SrMg2Li6 (space group Immm) by MACE-MPA-0 (machine-learned potential) => lowest ω_opt(Γ) (< 0 if imaginary) -131.2 cm-1